crystal	case	method	remark	total electron impact ionisation cross-section at 70 eV [Å²]	total electron impact ionisation cross-section at 100 eV [Å²]	total electron impact ionisation cross-section at 200 eV [Å²]	total electron impact ionisation cross-section at 500 eV [Å²]	total electron impact ionisation cross-section at 1000 eV [Å²]
gaseous WCl3Br	name: bromotrichlorotungsten	binary-encounter-Bethe (BEB) theory on G0W0 levels//ωB97X-D3(BJ)	not checked against measurements	19.5	18.5	14.2	8.12	4.86
gaseous SiH3(NsBu2)	name: (di-sec-butylamino)silane (DSBAS)	binary-encounter-Bethe (BEB) theory on G0W0 levels//ωB97X-D3(BJ)	not checked against measurements	30.2	29.1	22.8	13.2	7.93
gaseous MoOI2	name: diiodooxomolybdenum	binary-encounter-Bethe (BEB) theory on G0W0 levels//ωB97X-D3(BJ)	not checked against measurements	16.9	15.9	12.0	6.87	4.12
gaseous ZnEt2(NH3)	name: amminediethylzinc	binary-encounter-Bethe (BEB) theory on G0W0 levels//ωB97X-D3(BJ)	not checked against measurements	19.2	18.8	15.4	9.46	5.89
gaseous Pt(CO)	name: carbonylplatinum	binary-encounter-Bethe (BEB) theory on G0W0 levels//ωB97X-D3(BJ)	not checked against measurements	10.7	10.5	8.56	5.18	3.18
gaseous Cu(hfac)	name: (hexafluoroacetylacetonato)copper	binary-encounter-Bethe (BEB) theory on G0W0 levels//ωB97X-D3(BJ)	not checked against measurements	20.6	21.9	20.2	13.5	8.71
gaseous PbH2	name: lead dihydride	binary-encounter-Bethe (BEB) theory on G0W0 levels//ωB97X-D3(BJ)	not checked against measurements; too low, as an outer core shell is left out	5.71	5.06	3.52	1.87	1.09
gaseous SeHMe	name: hydrido(methyl)selenium	binary-encounter-Bethe (BEB) theory on G0W0 levels//ωB97X-D3(BJ)	not checked against measurements	8.19	7.66	5.74	3.22	1.91
gaseous InHI2	name: hydridodiiodoindium	binary-encounter-Bethe (BEB) theory on G0W0 levels//ωB97X-D3(BJ)	not checked against measurements	15.4	14.2	10.7	6.09	3.67
gaseous SbCl3(NMe3)	name: trichloro(trimethylamine)antimony	binary-encounter-Bethe (BEB) theory on Hartree-Fock orbitals with an ωB97M-V threshold	not checked against measurements	23.3	22.5	17.5	10.1	6.08
gaseous ReOCl3	name: trichlorooxorhenium	binary-encounter-Bethe (BEB) theory on G0W0 levels//ωB97X-D3(BJ)	not checked against measurements	16.2	15.8	12.5	7.37	4.47
gaseous WO2(NEtMe)2	name: bis(ethylmethylamido)dioxotungsten	binary-encounter-Bethe (BEB) theory on G0W0 levels//ωB97X-D3(BJ)	not checked against measurements	30.1	29.7	24.0	14.3	8.70
gaseous SiF2(NH3)	name: amminedifluorosilicon	binary-encounter-Bethe (BEB) theory on G0W0 levels//ωB97X-D3(BJ)	not checked against measurements	8.41	8.50	7.18	4.45	2.76
gaseous SiCl(OH)2	name: chlorodihydroxosilicon	binary-encounter-Bethe (BEB) theory on G0W0 levels//ωB97X-D3(BJ)	not checked against measurements	10.1	9.91	8.01	4.77	2.91
gaseous Al(MeCp)Me2	name: dimethyl(methylcyclopentadienyl)aluminium	binary-encounter-Bethe (BEB) theory on G0W0 levels//ωB97X-D3(BJ)	not checked against measurements	24.9	23.8	18.4	10.6	6.37
gaseous Ta(SH)5	name: pentakis(sulfanyl)tantalum	binary-encounter-Bethe (BEB) theory on G0W0 levels//ωB97X-D3(BJ)	not checked against measurements	26.4	24.6	18.4	10.3	6.10
gaseous Pd(OH)(Me-amd)	name: (N,N'-dimethylacetamidinato)(hydroxo)palladium	binary-encounter-Bethe (BEB) theory on G0W0 levels//ωB97X-D3(BJ)	not checked against measurements	24.7	24.3	19.8	11.9	7.30
gaseous HfCp2Br2	name: dibromobis(cyclopentadienyl)hafnium	binary-encounter-Bethe (BEB) theory on G0W0 levels//ωB97X-D3(BJ)	not checked against measurements	37.2	35.5	27.4	15.7	9.45
gaseous H2Se	name: hydrogen selenide	binary-encounter-Bethe (BEB) theory on G0W0 levels//ωB97X-D3(BJ)	not checked against measurements	5.27	4.85	3.54	1.95	1.15
gaseous MgPh2	name: diphenylmagnesium	binary-encounter-Bethe (BEB) theory on Hartree-Fock orbitals with an ωB97M-V threshold	not checked against measurements	29.0	27.8	21.6	12.5	7.55
gaseous In(vinyl)3	name: trivinylindium	binary-encounter-Bethe (BEB) theory on G0W0 levels//ωB97X-D3(BJ)	not checked against measurements	20.5	19.9	15.8	9.35	5.70
gaseous GeBrI3	name: bromotriiodogermane	binary-encounter-Bethe (BEB) theory on G0W0 levels//ωB97X-D3(BJ)	not checked against measurements	23.5	21.4	15.4	8.38	4.92
gaseous ScMe2(OH)	name: hydroxodimethylscandium	binary-encounter-Bethe (BEB) theory on G0W0 levels//ωB97X-D3(BJ)	not checked against measurements	13.3	12.9	10.2	6.01	3.65
gaseous SiH2(iBu)	name: dihydrido(isobutyl)silicon	binary-encounter-Bethe (BEB) theory on G0W0 levels//ωB97X-D3(BJ)	not checked against measurements	16.3	15.5	11.9	6.79	4.07
gaseous GeMeI3	name: triiodo(methyl)germane	binary-encounter-Bethe (BEB) theory on G0W0 levels//ωB97X-D3(BJ)	not checked against measurements	22.8	20.8	15.1	8.25	4.86
gaseous [LiI]2	name: lithium iodide dimer	binary-encounter-Bethe (BEB) theory on G0W0 levels//ωB97X-D3(BJ)	not checked against measurements	14.8	13.3	9.38	5.06	2.97
gaseous Ir(thd)(CO)2	name: dicarbonyl(2,2,6,6-tetramethyl-3,5-heptanedionato)iridium	binary-encounter-Bethe (BEB) theory on G0W0 levels//ωB97X-D3(BJ)	not checked against measurements	45.2	44.6	36.0	21.5	13.1
gaseous TeHCl	name: chlorohydridotellurium	binary-encounter-Bethe (BEB) theory on G0W0 levels//ωB97X-D3(BJ)	not checked against measurements	9.29	8.56	6.28	3.46	2.04
gaseous WCl2Br3	name: tribromodichlorotungsten	binary-encounter-Bethe (BEB) theory on G0W0 levels//ωB97X-D3(BJ)	not checked against measurements	24.7	23.3	17.6	9.96	5.94
gaseous SbH2(tBu)	name: (tert-butyl)dihydridoantimony	binary-encounter-Bethe (BEB) theory on G0W0 levels//ωB97X-D3(BJ)	not checked against measurements	17.6	16.6	12.7	7.20	4.30
gaseous WCl5(thf)	name: pentachloro(tetrahydrofuran)tungsten	binary-encounter-Bethe (BEB) theory on G0W0 levels//ωB97X-D3(BJ)	not checked against measurements	35.2	33.9	26.5	15.4	9.26
gaseous GeCl2(SMe2)	name: dichloro(dimethyl sulfide)germanium	binary-encounter-Bethe (BEB) theory on G0W0 levels//ωB97X-D3(BJ)	not checked against measurements	21.2	20.0	15.1	8.52	5.08